HSE06-D3(BJ)//r2SCAN+rVV10 predicts that the reaction Hf* + 2 BBr3(g) → [2 B in Hf's place, with 2 Br adsorbed]* + HfBr4(g) at a top Hf atom (originally bonded to 5 O) on bare amorphous HfO2 (1.19 nm² cell) (remark: not checked against measurements; one patch of a glass that a learned potential made; the new atom lies far from the old one's site) has an energy of reaction for the conversion of -5.05 eV. rev-vdW-DF2//r2SCAN+rVV10 gives the reaction Ti* + HfCl4(g) → [1 Hf in Ti's place]* + TiCl4(g) at a top Ti atom (originally bonded to 5 O) on bare anatase TiO<sub>2</sub>(101) surface (surface unit cell of 1.55 nm²) (remark: not checked against measurements) an energy of reaction for the conversion of 0.11 eV. ωB97M-V//r2SCAN+rVV10 predicts that the reaction Zn* + SnCl4(g) → [1 Sn in Zn's place, with 2 Cl adsorbed]* + ZnCl2(g) at a top Zn atom (originally bonded to 3 O) on unmodified (10-10) surface of B4-type (wurtzite) ZnO (surface unit cell of 1.34 nm²) (remark: not checked against measurements) has an energy of reaction for the conversion of -1.75 eV. rev-vdW-DF2//r2SCAN+rVV10 predicts that the reaction Y* + TiCl4(g) → [1 Ti in Y's place, with 1 Cl adsorbed]* + YCl3(g) at a top Y atom (originally bonded to 5 O) on bare bixbyite Y2O3(111) (1.94 nm² cell) (remark: not checked against measurements) has an energy of reaction for the conversion of -1.34 eV. HSE06-D3(BJ)//r2SCAN+rVV10 gives the reaction Zr* + SiBr4(g) → [1 Si in Zr's place]* + ZrBr4(g) at a top Zr atom (originally bonded to 6 O) on m-ZrO<sub>2</sub>(-111), clean surface (surface unit cell of 1.33 nm²) (remark: not checked against measurements) an energy of reaction for the conversion of 0.89 eV. HSE06-D3(BJ)//r2SCAN+rVV10 predicts that the reaction Al* + MoF6(g) → [1 Mo in Al's place, with 3 F adsorbed]* + AlF3(g) at a top Al atom (originally bonded to 3 O) on clean α-Al<sub>2</sub>O<sub>3</sub>(0001) (surface unit cell of 1.37 nm²) (remark: not checked against measurements) has an energy of reaction for the conversion of -4.56 eV. HSE06-D3(BJ)//r2SCAN+rVV10 gives the reaction In* + WCl6(g) → [1 W in In's place, with 3 Cl adsorbed]* + InCl3(g) at a top In atom (originally bonded to 5 O) on (111)-oriented bixbyite In<sub>2</sub>O<sub>3</sub> with a clean surface (surface unit cell of 1.78 nm²) (remark: not checked against measurements) an energy of reaction for the conversion of -6.03 eV. RPBE//r2SCAN+rVV10 predicts that the reaction Mg* + HfCl4(g) → [1 Hf in Mg's place, with 2 Cl adsorbed]* + MgCl2(g) at a top Mg atom (originally bonded to 5 O) on unpassivated MgO(100) surface (surface unit cell of 1.41 nm²) (remark: not checked against measurements) has an energy of reaction for the conversion of -0.30 eV. HSE06-D3(BJ)//r2SCAN+rVV10 gives the reaction Sn* + MoF6(g) → [1 Mo in Sn's place, with 2 F adsorbed]* + SnF4(g) at a top Sn atom (originally bonded to 5 O) on pristine rutile SnO<sub>2</sub>(110) (surface unit cell of 1.29 nm²) (remark: not checked against measurements; sensitive to the slab's thickness) an energy of reaction for the conversion of -0.60 eV. r2SCAN+rVV10 predicts that the reaction Ga* + SnCl4(g) → [1 Sn in Ga's place, with 1 Cl adsorbed]* + GaCl3(g) at a top Ga atom (originally bonded to 3 O) on bare β-Ga2O3(010) (1.37 nm² cell) (remark: not checked against measurements; the surface is metastable, as it has a lower form) has an energy of reaction for the conversion of -0.65 eV.